## c-BN(110) deposited on cubic YNiBi(110)
r²SCAN+rVV10 results
work of separation: 1.39 J/m²
shortest distance across: 2.03 Å
interface dipole: 1.33 eV

## tetragonal Ta₃B₂(111)/orthorhombic BaCO₃(100)
r²SCAN+rVV10 with HSE06 band edges results
remark: this method failed a lab check: a barrier's change between two metals on one substrate
electron barrier: 2.40 eV
hole barrier: 3.86 eV